Relaxed structures from a DFT study of Pd on Ti's site in SrTiO3 (I4/mcm)

They can include metastable forms, forms that only their symmetry keeps from distorting, and reference structures, such as a clean host or a free molecule. Many lattices were held, and may come from another functional. Learned potentials proposed many of the starting structures, and made any amorphous part.

A supercell with the defect (78 O, 1 Pd, 26 Sr and 25 Ti atoms, charge -1, net moment 1 μB), relaxed in HSE06:
130
Lattice="11.0356 -5.5178 0 8.2767 8.2767 3.913 -2.7588 2.759 11.7386" pbc="T T T"
Sr 11.08 -2.757 1.935
Sr 2.787 -0.005 1.944
Sr 5.563 2.755 1.944
O 8.277 -2.699 1.999
O 5.462 -0.072 2.002
O 10.985 -0.068 1.999
Sr 8.319 -0.006 1.951
O 2.825 2.881 2.016
O 9.545 -4.223 3.926
Ti 8.333 -2.766 3.9
Ti 5.572 0.004 3.883
Ti 11.086 0.011 3.884
O 4.015 1.286 3.924
O 9.525 1.28 3.923
O 14.989 1.256 3.914
O 6.779 1.444 3.89
O 1.267 1.459 3.869
O 12.269 1.475 3.886
Ti 2.814 2.758 3.881
Ti 8.333 2.763 3.882
Ti 13.845 2.757 3.883
Ti 5.534 5.493 3.877
Ti 11.075 5.543 3.885
O 9.563 6.754 3.905
O 6.635 6.92 3.867
Pd 8.277 8.277 3.935
O 4.184 -1.47 4.021
O 9.701 -1.469 4.013
O 6.939 -1.304 3.981
O 12.458 -1.297 3.978
O 9.716 4.029 4.023
O 15.242 4.028 4.008
O 6.94 4.194 3.988
O 12.473 4.234 3.983
O 4.176 4.027 4.083
Sr 8.309 5.52 5.845
O 8.223 -2.827 5.909
Sr 11.058 -2.756 5.864
Sr 2.799 -0.003 5.862
Sr 8.312 -0.015 5.859
Sr 13.817 -0.006 5.863
O 5.509 0.069 5.914
O 11.042 0.069 5.906
O 2.683 2.676 5.928
O 8.224 2.687 5.918
O 13.751 2.694 5.908
Sr 5.559 2.75 5.864
Sr 11.079 2.76 5.857
Sr 16.587 2.755 5.858
Sr 13.834 5.517 5.854
O 5.503 5.574 5.933
O 11.039 5.578 5.918
O 8.222 8.182 5.943
Ti 8.317 -2.775 7.833
O 6.786 -1.446 7.82
O 9.561 -1.291 7.776
Ti 5.572 -0.002 7.801
Ti 11.08 -0.013 7.799
Ti 2.809 2.759 7.793
Ti 8.332 2.761 7.792
Ti 13.846 2.756 7.797
O 1.271 4.063 7.843
O 6.786 4.059 7.838
O 12.306 4.059 7.833
O 4.023 4.208 7.813
O 9.543 4.214 7.802
O 15.067 4.211 7.79
Ti 5.573 5.516 7.794
Ti 11.096 5.519 7.799
Ti 8.331 8.28 7.817
O 1.422 1.299 7.95
O 6.942 1.3 7.935
O 12.467 1.306 7.911
O 4.183 1.463 7.89
O 9.702 1.463 7.894
O 15.223 1.459 7.899
O 6.942 6.81 7.949
O 9.709 6.973 7.907
O 8.311 -2.669 9.762
O 5.465 -0.06 9.823
Sr 2.793 0.004 9.778
Sr 8.315 -0.017 9.776
O 11.012 -0.04 9.807
Sr 11.075 2.749 9.762
Sr -0.006 2.762 9.788
O 2.77 2.816 9.836
Sr 5.552 2.759 9.766
O 8.275 2.829 9.828
O 13.807 2.839 9.817
O 5.464 5.442 9.835
O 10.994 5.443 9.829
Sr 2.786 5.522 9.761
Sr 8.32 5.518 9.771
Sr 13.843 5.507 9.774
Sr 5.545 8.284 9.782
O 8.291 8.348 9.816
Ti 5.562 0.021 11.715
Ti 11.082 -0.016 11.706
O 9.568 1.334 11.747
O 1.271 1.471 11.715
O 6.785 1.478 11.715
O 12.33 1.511 11.681
Ti 13.823 2.726 11.713
Ti 2.811 2.78 11.706
Ti 8.334 2.764 11.707
Ti 5.578 5.518 11.704
Ti 11.096 5.519 11.708
O 4.038 6.817 11.742
O 9.552 6.826 11.731
O 6.791 6.979 11.713
O 12.304 6.983 11.72
Ti 8.335 8.278 11.721
O 6.971 -1.242 11.797
O 4.036 1.281 11.753
O 9.709 4.069 11.842
O 15.229 4.063 11.85
O 6.969 4.24 11.81
O 12.48 4.245 11.816
O 1.525 4.269 11.795
O 6.957 9.733 11.783
O 9.883 -1.371 11.887
O 4.232 4.028 11.855
O 13.71 2.638 13.729
Sr 11.062 2.759 13.664
Sr 8.317 5.53 13.681
Sr 13.841 5.52 13.685
O 5.518 5.587 13.743
O 11.024 5.59 13.737
O 8.237 8.193 13.73
Sr 5.544 8.293 13.695
